Calculated properties

formula, symmetry, case, functional, remark, result
La3ZrSb5, P6_3/mcm, relaxed using the r2SCAN functional, LAK + Boltzmann transport with a constant relaxation time, "the same calculation in r2SCAN missed its lab check on Hall coefficients for a constant mean free path; without dispersion, so weakly bound layers or chains may lie too far apart; may not be converged; so anisotropic that a polycrystal's value can lie far from the mean", initial slope dρ_H/dB of the ordinary Hall resistivity for B ∥ a at 295 K (negative if electron-like) 10.1 ×10⁻¹⁰ m³/C; normal Hall coefficient at 295 K in a weak magnetic field parallel to c (negative for n-type conduction) -0.411 ×10⁻¹⁰ m³/C; directional mean of the ordinary Hall coefficient for ωcτ ≪ 1 at 295 K (RH < 0 for electrons) 6.57 ×10⁻¹⁰ m³/C
gas-phase dissociative ionization e⁻ + Me2O → OCH3⁺ (rearranged) + CH3 + 2 e⁻, -, parent molecule: dimethyl ether, CCSD(T)//ωB97X-D3(BJ), -, 0 K thermochemical limit for the reaction 10.67 eV
one N atom replacing one O atom in amorphous In-Ga-Zn oxide (In:Ga:Zn atomic ratio 10:1:1), -, "four-coordinate oxygen site, bonds of 2.08, 2.11 and 2.52 Å to In and 2.09 Å to Zn before the defect is introduced", r2SCAN, "a learned potential made the glass; not checked against measurements, and a related check on crystals missed; a single hole may be bound too weakly; one site in one model; may include the glass's own relaxation", (+/0) defect level below the bottom of the conduction band 0.05 eV; (0/-) defect level below the bottom of the conduction band 0.36 eV; (+/0) defect level above the top of the valence band 0.83 eV; (0/-) defect level above the top of the valence band 0.53 eV
clean molybdenum (110) surface, -, "phenylphosphonic acid adsorbed, 1.12 nm² supercell", rev-vdW-DF2//r2SCAN+rVV10, this method missed its lab check on desorption, non-dissociative adsorption energy (negative if bound) -3.79 eV
gas-phase protolysis Rh(CH2CHCHCH2)Cp + HCOOH → Rh(CH2CHCHCH2)(HCOO) + CpH, -, -, ωB97M-V//ωB97X-D3(BJ), -, Eckart transmission coefficient for the highest-energy transition state at 100 °C 3.6; Eckart transmission coefficient for the highest-energy transition state at 200 °C 2.2; Eckart transmission coefficient for the highest-energy transition state at 300 °C 1.7; Eckart transmission coefficient for the highest-energy transition state at 400 °C 1.5
"HCl adsorbed on clean Ge(100)-p(2×2) with tilted dimers, 1.6 molecules nm⁻²", -, "reaction HCl(g) → HCl(surface, split or whole), 1.28 nm² surface cell", rev-vdW-DF2//r2SCAN+rVV10, r2SCAN+rVV10 missed its lab check on metals, mean ΔE_rxn from zero up to this coverage -1.59 eV; mean energy of reaction for raising the coverage from 0.8 per nm² to this value -1.60 eV
gas-phase electron-impact dissociative ionization AlBr3 + e⁻ → Br⁺ + AlBr2 + 2e⁻, -, -, PBE0-D3(BJ)//ωB97X-D3(BJ), not checked against measurements, 0 K thermochemical limit for the reaction 15.83 eV
GaAl7N8, Cm, "Fe_{i}, ordered phase of the alloy, optimal growth conditions for incorporation, Fe chemical potential -0.09 eV relative to its elemental reference", r2SCAN with HSE06 band edges, a lower state may be missing; not checked against measurements, formation energy in the +2 charge state with the Fermi level at the valence band maximum 0.91 eV; formation energy in the +1 charge state with the Fermi level at the valence band maximum 3.24 eV; formation energy in the 0 charge state with the Fermi level at the valence band maximum 6.84 eV; formation energy in the -1 charge state with the Fermi level at the valence band maximum 11.84 eV; formation energy in the -2 charge state with the Fermi level at the valence band maximum 17.30 eV; formation energy (EF = Eg/2) 5.85 eV
substrate-free (001) film of beta-Ga2O3 (C2/m) made up of 6 cationic layers, -, "indexed on a 12.2 × 3.0 × 5.8 Å cell, 2×1 cell, with 1 × (3 O replaced by 2 N) on each face per 37 Å² cell", r2SCAN+rVV10, not checked against measurements, "deviation of the cation interplanar spacing d_1,2 from its bulk value (planes indexed from the surface, averaged over the two film surfaces) -2.4 %; deviation of the cation interplanar spacing d_2,3 from its bulk value (planes indexed from the surface, averaged over the two film surfaces) 0.9 %; deviation of the cation interplanar spacing d_3,4 from its bulk value (planes indexed from the surface, averaged over the two film surfaces) 0.6 %"
"lithium- and titanium-codoped wurtzite AlN, with 4.17% and 8.33% of cation sites occupied, respectively", -, "stress-free, single Al42Ti4Li2N48 special quasirandom structure, collective polarization reversal through the hexagonal-BN-like intermediate", LDA, not checked against measurements, "ferroelectric switching energy barrier 117.2 meV per formula unit; energy offset of the reversed-polarization state from the starting state, without dopant migration -5.1 meV per formula unit; spontaneous polarisation along c, taken as half the switched charge 131.8 μC cm⁻²"
diamond (carbon), -, "Sb_{C}, charge state +1, free-carrier scattering neglected, defect concentration 1 × 10²⁰ cm⁻³", PBEsol (partly with r2SCAN force constants) + T-matrix and Boltzmann transport, "the same calculation in r2SCAN missed its lab check on dopants that give free carriers; from a small supercell, whose images affect the defect strongly", lattice thermal conductivity κL at 300 K in the mass-only approximation for defect scattering 526 W/m·K; lattice thermal conductivity κL at 300 K including only the force-constant perturbation of the defect 925 W/m·K
HfO2, P21/c, "baddeleyite structure, axes a < b < c, β = 100°, in shear on (110) along [001], other stresses relaxed", r2SCAN, "past the peak, where the crystal may have given way", strain energy at 14% shear strain 57.9 meV atom⁻¹
the gas-phase dissociative ionization e⁻ + SiMe2(NHtBu) → SiMe(NHtBu) + CH3⁺ + 2 e⁻, -, -, r2SCAN-D4//ωB97X-D3(BJ), not checked against measurements, 0 K thermochemical limit for the reaction 12.24 eV
a-Al2O3 with a surface OH coverage of 7.2 per nm², -, "reaction O-H* + Mo(PhEt)2 → O-Mo(PhEt)(PhEt·H)* (Mo(PhEt)2 = bis(ethylbenzene)molybdenum) at a full inhibitor layer of ethanol (bound by EtOH + OH* → C2H5O* + H2O; 5.4 per nm²), less one molecule per cell,, surface cell area 1.11 nm², p = 10 Pa", transition-state theory on rev-vdW-DF2//r2SCAN+rVV10, not checked against measurements; a spectator ligand has slipped on or left its metal; an unconfirmed saddle; crowded by its periodic images; one patch of a glass that a learned potential made; the slab has a lower form; with estimated vibrations, base-10 logarithm of the unimolecular rate constant from the adsorbed state in s⁻¹ at 250 °C -12.5
α-quartz silica, -, "(H_{i}–Zr_{Si}) defect complex, charge +1, atom: Zr with 4 O at 1.91 to 2.13 Å, part of the defect", r2SCAN ΔSCF, "such values missed their lab check, which had only other elements", Zr 3d core-level binding energy shift relative to substitutional Zr on the Si site in charge state 0 1.59 eV; initial-state Zr 3d binding-energy shift with respect to the Zr_Si defect with charge 0 1.65 eV; Zr 3d XPS shift due to final-state effects (referenced to zirconium substituting for silicon in the 0 charge state) -0.06 eV
single Au atom on freestanding pristine monolayer 1T-HfS2, -, -, HSE06+rVV10 on r2SCAN+rVV10 geometries, not checked against measurements, penetration barrier through the sheet from the landing site 2.53 eV